First-principles data

bare CoSi2(111), ending in a Si-Co-Si trilayer, N atom (bonded to 2 C and Zr) of intact adsorbed Zr(NMe2)4, coverage 0.91 per nm²; r2SCAN+rVV10; r(N-C) 1.45 angstrom; r(N-Zr) 2.09 angstrom; height along the surface normal, measured from the adsorbate-free slab's topmost heavy atom 3.9 angstrom